Calculated properties

According to r²SCAN+rVV10, alpha-CaCl2·4H2O has a C24 of -2.4 GPa, a C25 of 3.2 GPa, a C26 of -1.2 GPa, a C34 of -2.1 GPa, a C35 of -0.2 GPa and a C36 of -1.6 GPa.
At the r²SCAN+rVV10 level, α-PtO2 (space group P63mc) shows a C11 of 391 GPa, a C12 of 117 GPa, a C13 of 37.2 GPa, a C33 of 60.0 GPa and a C44 of 21.5 GPa.
According to DFT (r2SCAN), LaYAgGa (space group F-43m) has a C11 of 93.0 GPa, a C12 of 47.6 GPa and a C44 of 27.2 GPa.
At the r²SCAN+rVV10 level, Mo1 S4 Ta1 (space group Pm) shows a C46 of 3.1 GPa.
At the DFT (r2SCAN) level, wollastonite-2M (CaSiO3) shows a C46 of 2.1 GPa.
According to DFT (r2SCAN), LaLu3S6 (space group P21/m) has a C46 of -2.2 GPa.
According to r²SCAN+rVV10, Ag3 S2 Se2 Ta1 (space group Cmm2) has a C44 of 6.2 GPa, a C55 of 5.5 GPa and a C66 of 20.8 GPa.
At the DFT (r2SCAN) level, As2 Rh3 Sr2 (space group C2/m) shows a C46 of -1.8 GPa.